Calculated properties

According to r2SCAN meta-GGA, an O atom (bonded to 2 In and 1 Ga at 1.84 to 2.08 Å) in amorphous InGaZnO4 of low density (4.75 g/cm³) (defect-free, quenched sample 2) (remark: such values missed their lab check; a learned potential made the glass) has a ¹⁷O quadrupole coupling C_Q (eQV_zz/h) of 4.74 MHz and an asymmetry parameter η of the electric field gradient tensor of 0.27.